pristine α-Fe₂O₃(011̄2), reaction Fe* + BCl3(g) → [1 B in Fe's place]* + FeCl3(g) at a top Fe atom (originally bonded to 5 O), surface area of 1.35 nm² per cell | r2SCAN+rVV10 (remark: not checked against measurements) | ΔE_conv: -0.17 eV
bare CoO(100), reaction Co* + HfCl4(g) → [1 Hf in Co's place, with 2 Cl adsorbed]* + CoCl2(g) at a top Co atom (originally bonded to 5 O), 1.42 nm² cell | rev-vdW-DF2//r2SCAN+rVV10 (remark: not checked against measurements; its electronic state is in doubt) | ΔE_conv: -1.74 eV
uncovered (110) surface of GeO₂ in the rutile structure, reaction Ge* + SiCl4(g) → [1 Si in Ge's place]* + GeCl4(g) at a top Ge atom (originally bonded to 5 O), surface area of 1.43 nm² per cell | rev-vdW-DF2//r2SCAN+rVV10 (remark: not checked against measurements; sensitive to the slab's thickness) | ΔE_conv: -1.29 eV
bare rutile TiO2(110), reaction Ti* + SiBr4(g) → [1 Si in Ti's place]* + TiBr4(g) at a top Ti atom (originally bonded to 5 O), 1.15 nm² cell | rev-vdW-DF2//r2SCAN+rVV10 (remark: not checked against measurements; sensitive to the slab's thickness) | ΔE_conv: -0.55 eV